Simulation summary

According to DFT (r2SCAN), CrB-type ZrAl [Cmcm, #63] has an Al quadrupolar coupling magnitude of 7.30 MHz and a position of the highest-frequency peak in the aluminum NQR spectrum of 2.16 MHz.